Ni/Si-terminated NiSi(010) with one Si atom 3.3 Å below the surface replaced by F, axis convention b < a < c
functional: rev-vdW-DF2
remark: run without spin, though it may be magnetic
height h of F above the top atoms of the bare surface: -3.32 Å
F displacement from the ideal lattice site: 0.46 Å
shortest F–Ni distance: 2.05 Å
Bader charge on F: -0.73 e
maximum host-atom displacement Δr_max: 0.15 Å

atomic F on the Ir(111) surface, 1.7 F atoms/nm², most stable site
functional: rev-vdW-DF2
height h of F above the top atoms of the bare surface: 2.03 Å
shortest F–Ir distance: 1.96 Å
Bader charge on F: -0.54 e

subsurface interstitial F under the Si-terminated tetragonal MoSi2(112) surface, 1.2 F atoms/nm², most stable site up to 2.15 Å deep
functional: rev-vdW-DF2
remark: a host atom moved far off its site
height h of F above the top atoms of the bare surface: -2.12 Å
shortest F–Si distance: 1.78 Å
shortest F–Mo distance: 2.19 Å
Bader charge on F: -0.92 e

one fluorine atom incorporated at the ruthenium lattice site 2.2 Å below the ruthenium/silicon-terminated (110) surface of RuSi with the CsCl-type structure, structural relaxation displaces fluorine from the site
functional: rev-vdW-DF2
remark: metastable, as the impurity lies over 1 eV lower away from the site
height h of F above the top atoms of the bare surface: -1.70 Å
F displacement from the ideal lattice site: 0.86 Å
shortest F–Si distance: 1.84 Å
Bader charge on F: -0.90 e
maximum host-atom displacement Δr_max: 0.31 Å

F-substituted TaSi2(10-12) (Si-terminated, one Si → F, site depth 1.9 Å), structural relaxation displaces fluorine from the site
functional: rev-vdW-DF2
height h of F above the top atoms of the bare surface: 0.20 Å
F displacement from the ideal lattice site: 2.38 Å
shortest F–Ta distance: 2.05 Å
Bader charge on F: -0.75 e
maximum host-atom displacement Δr_max: 0.72 Å

F in place of one Si atom 4.4 Å below the Si-terminated tetragonal WSi2(112) surface
functional: rev-vdW-DF2
height h of F above the top atoms of the bare surface: -4.13 Å
F displacement from the ideal lattice site: 0.54 Å
shortest F–W distance: 2.14 Å
shortest F–Si distance: 2.47 Å
Bader charge on F: -0.77 e
maximum host-atom displacement Δr_max: 0.23 Å

F_Ti defect at a depth of 1.3 Å in Si-terminated C49-TiSi2(021), axes a < c < b, F relaxes off the site
functional: rev-vdW-DF2
remark: the real surface would probably be partly covered by its own adatoms; a host atom moved far off its site; metastable, as the impurity lies lower away from the site
height h of F above the top atoms of the bare surface: -0.63 Å
F displacement from the ideal lattice site: 1.58 Å
shortest F–Si distance: 1.67 Å
Bader charge on F: -0.90 e
maximum host-atom displacement Δr_max: 1.43 Å

atomic F on the Al-terminated γ-TiAl(110) surface, indices of the four-atom cell, 1.5 F atoms/nm², most stable site
functional: rev-vdW-DF2
height h of F above the top atoms of the bare surface: 1.28 Å
shortest F–Al distance: 1.90 Å
Bader charge on F: -0.98 e

F substituting for one Mo atom at a depth of 3.0 Å in Mo(100), structural relaxation displaces fluorine from the site
functional: rev-vdW-DF2
height h of F above the top atoms of the bare surface: -3.07 Å
F displacement from the ideal lattice site: 1.05 Å
shortest F–Mo distance: 2.20 Å
Bader charge on F: -0.78 e
maximum host-atom displacement Δr_max: 0.42 Å

F adatom on the Si-terminated CoSi2(111) surface, most favorable site of the most weakly adsorbed atom at a surface coverage of 10.1 F atoms per nm² (5 per supercell), the rest left on the surface
functional: rev-vdW-DF2
height h of F above the top atoms of the bare surface: 1.59 Å
shortest F–Si distance: 1.62 Å
shortest distance from this fluorine atom to another fluorine atom of the layer: 2.85 Å
Bader charge on F: -0.80 e

interstitial F in the Rh(111) subsurface, energetically most favourable site 2.15–4.3 Å into the slab, at 1.8 F atoms per square nanometre
functional: rev-vdW-DF2
remark: metastable, as a structure with a displaced host atom lies lower
height h of F above the top atoms of the bare surface: -3.44 Å
shortest F–Rh distance: 1.99 Å
Bader charge on F: -0.63 e

atomic F on the Al-terminated θ-CuAl2(001) surface, most favorable site of the most weakly adsorbed atom at a surface coverage of 9.6 F atoms per nm² (7 per supercell), the rest left on the surface
functional: rev-vdW-DF2
remark: the layer reconstructs the surface, and other reconstructions may be lower
height h of F above the top atoms of the bare surface: 1.03 Å
shortest F–Al distance: 1.83 Å
shortest distance from this fluorine atom to another fluorine atom of the layer: 2.54 Å
Bader charge on F: -0.94 e

interstitial fluorine just below the silicon-terminated (110) surface of Mo3Si, 1.5 fluorine atoms per nm², in the most stable of the sites lying up to 2.15 Å under the surface
functional: rev-vdW-DF2
height h of F above the top atoms of the bare surface: -2.82 Å
shortest F–Si distance: 1.85 Å
shortest F–Mo distance: 2.14 Å
Bader charge on F: -0.93 e

F substituting for one W atom at a depth of 4.6 Å in W(100), structural relaxation displaces fluorine from the site
functional: rev-vdW-DF2
height h of F above the top atoms of the bare surface: -5.56 Å
F displacement from the ideal lattice site: 0.92 Å
shortest F–W distance: 2.25 Å
Bader charge on F: -0.77 e
maximum host-atom displacement Δr_max: 0.06 Å

F in place of one Pt atom in the top plane of the Pt(111) surface, F relaxes off the site
functional: rev-vdW-DF2
height h of F above the top atoms of the bare surface: 1.37 Å
F displacement from the ideal lattice site: 2.29 Å
shortest F–Pt distance: 2.14 Å
Bader charge on F: -0.55 e
maximum host-atom displacement Δr_max: 0.12 Å

F in place of one Si atom 0.4 Å below the Sc-terminated ScSi(010) surface, axes c < a < b, F relaxes off the site
functional: rev-vdW-DF2
remark: run without spin, though it may be magnetic
height h of F above the top atoms of the bare surface: 1.16 Å
F displacement from the ideal lattice site: 2.00 Å
shortest F–Sc distance: 2.11 Å
Bader charge on F: -0.82 e
maximum host-atom displacement Δr_max: 0.18 Å

adsorbed F atom on the Pd(100) surface, lowest-energy site at a coverage of 1.6 F/nm²
functional: rev-vdW-DF2
height h of F above the top atoms of the bare surface: 1.59 Å
shortest F–Pd distance: 2.12 Å
Bader charge on F: -0.59 e

Si/Ti-terminated Ti5Si3(0001) with one Ti atom 1.1 Å below the surface replaced by F, structural relaxation displaces fluorine from the site
functional: rev-vdW-DF2
remark: a whole plane shifted sideways, so it may depend on the slab's size; metastable, as the impurity lies over 1 eV lower away from the site
height h of F above the top atoms of the bare surface: 0.83 Å
F displacement from the ideal lattice site: 1.96 Å
shortest F–Ti distance: 2.10 Å
Bader charge on F: -0.80 e
maximum host-atom displacement Δr_max: 1.16 Å

fluorine replacing one tantalum atom 3.7 Å below the nitrogen-terminated (10-11) face of ε-phase TaN, structural relaxation displaces fluorine from the site
functional: rev-vdW-DF2
remark: metastable, as a structure with a displaced host atom lies lower
height h of F above the top atoms of the bare surface: -4.44 Å
F displacement from the ideal lattice site: 1.82 Å
shortest F–Ta distance: 2.07 Å
shortest F–N distance: 2.34 Å
Bader charge on F: -0.71 e
maximum host-atom displacement Δr_max: 0.26 Å

F in place of one Cu atom 1.2 Å below the Cu(110) surface, F relaxes off the site
functional: rev-vdW-DF2
height h of F above the top atoms of the bare surface: 0.83 Å
F displacement from the ideal lattice site: 2.01 Å
shortest F–Cu distance: 2.07 Å
Bader charge on F: -0.73 e
maximum host-atom displacement Δr_max: 0.23 Å

F substituting for one Al atom at a depth of 2.1 Å in Al/Co-terminated CoAl(110), structural relaxation displaces fluorine from the site
functional: rev-vdW-DF2
remark: magnetic, but relaxed without spin
height h of F above the top atoms of the bare surface: -1.28 Å
F displacement from the ideal lattice site: 1.14 Å
shortest F–Co distance: 2.03 Å
shortest F–Al distance: 2.04 Å
Bader charge on F: -0.82 e
maximum host-atom displacement Δr_max: 0.29 Å

interstitial F in the Ru(0001) subsurface, energetically most favourable site 2.15–4.3 Å into the slab, at 1.7 F atoms per square nanometre
functional: rev-vdW-DF2
height h of F above the top atoms of the bare surface: -3.42 Å
shortest F–Ru distance: 1.97 Å
Bader charge on F: -0.67 e

F substituting for one Al atom at a depth of 4.7 Å in Al(111), structural relaxation displaces fluorine from the site
functional: rev-vdW-DF2
height h of F above the top atoms of the bare surface: -3.20 Å
F displacement from the ideal lattice site: 1.51 Å
shortest F–Al distance: 1.97 Å
Bader charge on F: -1.07 e
maximum host-atom displacement Δr_max: 0.17 Å

subsurface interstitial F under the Al/Sc-terminated Al3Sc(111) surface, the most weakly bound atom of an adsorbed layer of 4.6 F atoms/nm² (4 per cell), with the others left on the surface, most stable site up to 2.15 Å deep
functional: rev-vdW-DF2
remark: metastable, as a structure with another adatom moved lies lower
height h of F above the top atoms of the bare surface: -0.36 Å
shortest F–Al distance: 1.93 Å
shortest F–Sc distance: 2.27 Å
shortest distance from the F atom to another F atom: 2.36 Å
shortest distance from this fluorine atom to another fluorine atom of the layer: 2.36 Å
Bader charge on F: -1.02 e